First-principles data

tetragonal SnLa3O2 in I4/mmm
functional: r2SCAN meta-GGA
enthalpy of formation: -2.40 eV per atom

cubic SnPtZr in F-43m
functional: r2SCAN meta-GGA
enthalpy of formation: -1.15 eV per atom

hexagonal AlRhTh in P-62m
functional: r2SCAN meta-GGA
enthalpy of formation: -0.95 eV per atom

monoclinic WV8In7O28 in C2
functional: r2SCAN meta-GGA
enthalpy of formation: -2.24 eV per atom

monoclinic Ag3KTe2 in C2/m
functional: r2SCAN+rVV10
enthalpy of formation: -0.44 eV per atom

SrSi7P10 in P1
functional: r2SCAN meta-GGA
enthalpy of formation: -0.34 eV per atom

rhombohedral Pr3P2 in R-3m
functional: r2SCAN+D4
enthalpy of formation: -1.39 eV per atom

trigonal Co2Mn in P-3m1
functional: r2SCAN meta-GGA
enthalpy of formation: -0.04 eV per atom

tetragonal Cu9YSi2 in I41/amd
functional: r2SCAN meta-GGA
enthalpy of formation: -0.22 eV per atom

orthorhombic Nb8Sr8O24N in Pmmm, non-spin-polarized
functional: r2SCAN meta-GGA
enthalpy of formation: -3.03 eV per atom

orthorhombic Sc4GeTe3 in Cmmm
functional: r2SCAN meta-GGA
enthalpy of formation: -1.27 eV per atom

rhombohedral Pt4Ni3 in R3, non-spin-polarized
functional: r2SCAN meta-GGA
enthalpy of formation: -0.01 eV per atom

BiTaO4 in P-1
functional: r2SCAN meta-GGA
enthalpy of formation: -2.42 eV per atom

tetragonal Al2Zn2Ce in I4/mmm
functional: r2SCAN meta-GGA
enthalpy of formation: -0.47 eV per atom

monoclinic Ga25In7O48 in Cm, non-spin-polarized
functional: B3LYP
enthalpy of formation: -1.85 eV per atom

rhombohedral Al6AuY2Ge4 in R-3m
functional: r2SCAN meta-GGA
enthalpy of formation: -0.50 eV per atom

cubic PdBaGe in P213
functional: r2SCAN meta-GGA
enthalpy of formation: -0.83 eV per atom

Mn13Ga4Ge2Sb2O28 in C2/m
functional: r2SCAN+U
enthalpy of formation: -2.04 eV per atom

tetragonal Ag2SrGeSe4 in I-4
functional: HSE06 hybrid DFT
enthalpy of formation: -0.71 eV per atom

scheelite-type BaWO4 in I41/a
functional: r2SCAN+rVV10
enthalpy of formation: -2.90 eV per atom
experimental value: formation enthalpy = -407.7 kcal/mol (298 K)

HfMoTc in Cmcm
functional: r2SCAN meta-GGA
enthalpy of formation: -0.36 eV per atom

NaY18Cu5Si6S42 in R3
functional: r2SCANh
enthalpy of formation: -1.82 eV per atom

monoclinic RuNb4Ta4 in C2/m
functional: r2SCAN meta-GGA
enthalpy of formation: -0.16 eV per atom

8H-zinc sulfide
functional: r2SCAN+rVV10
enthalpy of formation: -0.97 eV per atom
experimental value: ZnS (sphalerite, F-43m): formation enthalpy = -201 kJ/mol, or -1.04 eV/atom (298 K)